With r2SCAN meta-GGA, we obtain for a (110) film of AuBi (about 10 Å thick, with Cu for the outermost Au) a work function of 4.3 eV.